{"formula": "ordered TiPdCuIn0.5Al0.5", "sg": "P-4m2, tetragonal", "xc": "r2SCAN meta-GGA", "electrons per atom (filled shells, Ti 3d)": 2.9, "band centre from the Fermi level (filled shells, Ti 3d) [eV]": -1.97, "electrons per atom (filled shells, Pd 4d)": 9.2, "band centre from the Fermi level (filled shells, Pd 4d) [eV]": -3.92, "electrons per atom (filled shells, Cu 3d)": 9.7, "band centre from the Fermi level (filled shells, Cu 3d) [eV]": -3.34}
{"formula": "CuPt4La", "sg": "P-6m2, hexagonal", "xc": "r2SCAN meta-GGA", "resistivity times mean free path along worst axis [×10⁻¹⁶ Ω m²]": 20.0}